We ran SCAN on a neutral sodium interstitial (Na_i) in Na2AgSbBr6 [R3, #146] (30-atom cell) and found that its calculated largest gap near EF is 2.125 eV and its calculated HOMO-LUMO energy gap ΔEHL is 0.000 eV.
When Si substituting for N (site 3 of 4) in Sr2NbN3 [C2/c] (1 in 12) is calculated with HSE06, the calculated largest gap near EF is 0.979 eV, the calculated HOMO-LUMO energy gap ΔEHL is 0.979 eV, the total spin moment per cell is 1 μB and the maximum site-projected spin moment is 0.306 μB.